| formula | space group | functional | N(E) within ~0.2 eV of EF [states/eV per atom] |
|---|---|---|---|
| Ru₂LaP₂ | I4/mmm | DFT-LDA | 0.539 |